Simulation summary

compound	symmetry	system	theory	result
Cs2CaH4	I4/mmm	-	r2SCAN+rVV10	density 3.24 g/cm³; energy above competing phases -3 meV/atom; cohesive energy 2.35 eV/atom
MnCo7As24	R-3	-	r²SCAN	formation energy -0.26 eV per atom
Co8Ir15Zn9	P-6m2	(0001) surface, slab: large	r²SCAN	adsorption energy of N by r2SCAN -1.09 eV; adsorption energy of O by r2SCAN -0.14 eV; adsorption energy of N less that of O by r2SCAN -0.95 eV
Ba2SrTi3O9	P-1	-	r²SCAN	electron self-trapping energy 0.70 eV; depth of the self-trapped electron's level 1.84 eV; depth of the level of an electron self-trapped on Ti 1.84 eV